According to vdW-DF-cx, the CaZn2GaAl(100) surface (space group Imm2) (12.2 Å thick) (remark: doubtful: it includes the strain energy of another functional's geometry) has a surface energy of 1.38 J/m2.
At the HSE03 level, the YCuPb(10-10) surface (space group P63mc) (3.9 Å thick) (remark: doubtful: it includes the strain energy of another functional's geometry) shows a surface energy of 1.15 J/m2.
According to SevenNet-l3i5 (machine-learned potential), the TiTaC2(10-10) surface (space group P-3m1) (8.9 Å thick) has a surface energy of 3.46 J/m2.
At the HSE06 level, the (110) surface of NaCoF3 (space group Cmcm) (8.5 Å film) shows a surface energy of 0.62 J/m2.